Crystal & System & Method & Remark & Result \\
\hline
bare monoclinic ZrO2(001) & etch step *Zr + *OH + HCl(g) → *Zr-Cl + H2O(g) (HCl turning OH into H2O; once the site has reacted with 1 HCl), 1.07 nm² cell & RPBE//r2SCAN+rVV10 & not checked against measurements; a higher saddle may lie on the way; a lower path may exist; includes a rearrangement after desorption; the reference surface relaxed to a lower form; the surface is metastable, as it has a lower form & overall barrier (largest rise from any state to a later one, desorption included) 0.48 eV \\
H diffusion away from the bulk at the Al-terminated Al3Ti(110) surface & the most weakly bound atom of an adsorbed layer of 10.0 H atoms/nm² (7 per cell), with the others left on the surface, from its most stable site up to 2.15 Å deep to that on the surface & BEEF-vdW on rescaled rev-vdW-DF2 geometries & not checked against measurements & overall barrier (without zero-point energy) 0.11 eV \\
(10-14) MgCl2 & ligand transfer Cl* + Zn(C2H5)2 → C2H5* + ZnCl(C2H5), which hands C2H5 to a top Mg atom (originally bonded to 5 Cl), 1.56 nm² cell & r2SCAN+rVV10 & this method missed its lab check on barriers; a lower path may exist; the product has a lower form; the saddle may be that of another motion & overall barrier (largest rise from any state to a later one, desorption included) 2.17 eV \\
Cl-covered Pd(111) (1.0 Cl atoms per nm² on the terrace) & etch step *Pd + *Cl → PdCl(g) (the Pd is an adatom, and takes Cl from the terrace), 1.05 nm² cell & r2SCAN+rVV10 & not checked against measurements; r2SCAN+rVV10's magnetism here may be an artefact; the open-shell product is less sure; the saddle may be that of another motion & overall barrier (largest rise from any state to a later one, desorption included) 3.39 eV \\
MgF2(110) & ligand transfer F* + Ga(CH3)3 → CH3* + GaF(CH3)2, which hands CH3 to a top Mg atom (originally bonded to 5 F), 1.58 nm² cell & r2SCAN+rVV10 & this method missed its lab check on barriers; a higher saddle may lie on the way; a lower path may exist; no saddle was found; the ligand ends on another atom & overall barrier (largest rise from any state to a later one, desorption included) 2.70 eV \\
S diffusion away from the bulk at the Si-terminated TaSi2(10-12) surface & 1.0 S atoms/nm², from its most stable site up to 2.15 Å deep to that on the surface & RPBE on rescaled rev-vdW-DF2 geometries & not checked against measurements; a host atom moved far off its site; metastable, as a structure with a displaced host atom lies over 1 eV lower; a lower route may have been missed & overall barrier (without zero-point energy) 0.55 eV \\
β-ZrF4(-111) & ligand transfer F* + HCOOH → HCOO* + HF, which hands HCOO to a top Zr atom (originally bonded to 6 F), 1.80 nm² cell & ωB97M-V//r2SCAN+rVV10 & r2SCAN+rVV10 missed its lab check on barriers; the barrier may be largely the molecule's release from another site; the product has a lower form; the saddle may be that of another motion & overall barrier (largest rise from any state to a later one, desorption included) 1.87 eV \\
slab of Si(111) whose top-layer atoms are each capped with one H & etch step (*Si)SiH2F + H(g) → *Si• + SiH3F(g) (H• breaking the last Si-Si back bond), 1.15 nm² cell & HSE06-D3(BJ)//r2SCAN+rVV10 & this method missed its lab check on barriers; no saddle was found; semilocal DFT tends to lower or remove radicals' barriers & overall barrier (largest rise from any state to a later one, desorption included) 0.30 eV \\
outward diffusion of H at the Mo(111) surface & 1.9 H atoms/nm², from its most stable site up to 2.15 Å deep to that on the surface & rev-vdW-DF2 & this method missed its lab check; run without spin, though it may be magnetic & overall barrier (without zero-point energy) 0.38 eV; zero-point correction to the barrier -0.03 eV; rate prefactor (300 °C) 1.1e+13 s⁻¹ \\
N migration at Rh(100) (toward the bulk) & the most weakly bound atom of an adsorbed layer of 5.2 N atoms/nm² (3 per cell), with the others left on the surface, from its most stable site up to 2.15 Å deep to that 2.15 to 4.3 Å deep & rev-vdW-DF2 & not checked against measurements & overall barrier (without zero-point energy) 1.91 eV; zero-point correction to the barrier -0.03 eV; rate prefactor (300 °C) 8.3e+12 s⁻¹ \\
N diffusion into the Sc-terminated ScSi(010) surface & axes c < a < b, 1.7 N atoms/nm², from its most stable site on the surface to that up to 2.15 Å deep & rev-vdW-DF2 & not checked against measurements; run without spin, though it may be magnetic & overall barrier (without zero-point energy) 1.60 eV; zero-point correction to the barrier 0 eV; rate prefactor (300 °C) 5.3e+12 s⁻¹ \\
hydroxylated m-HfO2(001) with 7.6 bridging OH per nm² & reaction O-H* + O-Ti(OiPr)3* → (O)2Ti(OiPr)2* + iPrOH (later ligand exchange; following O-H* + Ti(OiPr)4 → O-Ti(OiPr)3* + iPrOH; the grafted Ti is bonded to two O and one OH of the surface), 1.06 nm² cell & r2SCAN+rVV10 & this method missed its lab check on barriers; the path ends above the lowest product, and the step's own rise may be far lower & overall barrier (largest rise from any state to a later one, desorption included) 1.72 eV \\
hydroxylated α-cristobalite SiO2(101) with 4.9 single silanols per nm² & reaction O-AlMeCl* + H2O + H2O → O-AlCl(OH)* + CH4 + H2O (co-reactant's ligand exchange; following O-H* + AlMe2Cl → O-AlMeCl* + CH4; the grafted Al is bonded to one O and one OH of the surface), 1.63 nm² cell & rev-vdW-DF2//r2SCAN+rVV10 & r2SCAN+rVV10 missed its lab check on barriers; the path ends above the lowest product, and the step's own rise may be far lower & overall barrier (largest rise from any state to a later one, desorption included) 1.61 eV \\
bare GaAs(110) & etch step *AsH2 + *AsH → *As + AsH3(g) (AsH3 forming from AsH2 and a neighbouring AsH; once the site has reacted with 3 HBr), 1.35 nm² cell & RPBE//r2SCAN+rVV10 & not checked against measurements; a better way to the gas may need less; the initial surface may have a lower form & overall barrier (largest rise from any state to a later one, desorption included) 0.63 eV \\
ScF3(100) slab at its fivefold-coordinated site & ligand transfer F* + HCl → Cl* + HF, which hands Cl to a top Sc atom (originally bonded to 5 F), 1.62 nm² cell & HSE06-D3(BJ)//r2SCAN+rVV10 & r2SCAN+rVV10 missed its lab check on barriers; a barrierless path may exist; a higher saddle may lie on the way; a lower path may exist; a more strongly bound state lies off this path; the saddle covers only a later part of the step; the saddle may be that of another motion & overall barrier (largest rise from any state to a later one, desorption included) 0.98 eV \\
Si in-diffusion at the N-terminated ε-TaN(10-11) surface & 1.2 Si atoms/nm², from its most stable site on the surface to that 2.15 to 4.3 Å deep & rev-vdW-DF2 & not checked against measurements; the saddle leads to a state with a displaced host atom & overall barrier (without zero-point energy) 8.52 eV; zero-point correction to the barrier 0.02 eV; rate prefactor (300 °C) 1.8e+12 s⁻¹ \\